Simulation summary

| compound | symmetry | case | theory | remark | E$_{f}$ [eV] |
|---|---|---|---|---|---|
| ZrNbGe$_{2}$Sb$_{2}$ | P4mm, No. 99 | neutral Nb-on-Zr antisite, 24-atom cell, from the pure elements | HSE | doubtful: it includes the strain energy of another functional's geometry | 0.91 |
| Ca$_{2}$IrCuN | P4/mmm, No. 123 | neutral interstitial B atom, 30-atom cell, from the pure elements | SG4 | doubtful: it includes the strain energy of another functional's geometry | 0.47 |